DFT results

Formula; Space group; Functional; Theoretical bandgap energy [eV]; observed
UHgCa₂S₆; R3, No. 146; DFT-HSE06; 2.37; -
AlSbSe₄; C2/m, No. 12; DFT-HSE06; 0.00; -
CeLaN₂; R-3m, No. 166; DFT-HSE06; 0.00; -
spinel In₂CdSe₄; -; DFT-HSE06; 1.14; In2CdSe4 (α, P-42m): band gap = 1.51 eV (indirect, absorption edge)
CrMnKCl₆; P-31c, No. 163; r²SCAN+U+rVV10; 2.28; -
C₁₆H₁₇ClN₄OS; P-1, No. 2; DFT-HSE06; 3.93; -
Fe₁₂LaB₆; R-3m, No. 166; DFT-r2SCAN; 0.00; -
Ru₄CuSr₁₀O₂₀; I4/m, No. 87; DFT-r2SCAN; 0.37; -